- trigonal TlScTeO6 (space group P321, no. 150), (10-12) surface: DFT (r2SCAN) γ_surf 1.41 J/m^2
- tetragonal TiZnGa2 (space group P4/mmm, no. 123), (001) surface: DFT (r2SCAN) γ_surf 1.44 J/m^2
- Au2TlAl3 (space group R-3m), (0001) surface: DFT (r2SCAN) γ_surf 0.26 J/m^2
- hexagonal W2Co3Si (space group P6_3/mmc, no. 194), (20-21) surface: DFT (r2SCAN) γ_surf 2.96 J/m^2